DFT results

crystal  symmetry  case  method  result
tetragonal ordered HgS0.6Se0.4  I-4m2, No. 119  -  PET-OMat-S (machine-learned potential)  G_VRH 15.94 GPa; E_VRH 42.78 GPa; C11 72.37 GPa; C12 23.25 GPa; C13 39.74 GPa; C33 56.65 GPa
MnP-type NiSi  Pnma  -  WC  average DOS within approximately ±0.2 eV of the Fermi level 0.255 states/eV per atom
tetragonal ordered PbZr0.5Ti0.5O3  P4mm, No. 99  (001) in-plane biaxial strain of +2.4%, no out-of-plane cell relaxation  HSE06  calculated E_g 3.02 eV
1T-HfSe2  P-3m1  -  LDA  volume 23.4 A^3/atom
HgMnF4  P-43m  -  revPBE  calculated E_g 0.25 eV
trigonal ordered ZnS0.75Se0.25  P3m1, No. 156  +1% (0001) biaxial strain  PBE  a-axis length 3.939 Å; lattice parameter c 25.38 Å; D_calc 4.252 g/cm3; average nearest-neighbour interatomic distance 2.376 Å; shortest S–neighbor distance in the first coordination shell 2.355 Å; distance from S to its farthest first-shell neighbor 2.394 Å
trigonal thallium pyrovanadate  P-3m1, No. 164  uniaxial [1-100] strain of +2%, laterally clamped  PW91  hole effective mass (harmonic mean over directions) 0.732 m₀
SnSi3C2Ge2  Pm  +0.8% biaxial strain in the (010) plane  PBE  average DOS within approximately ±0.2 eV of the Fermi level 0.057 states/eV per atom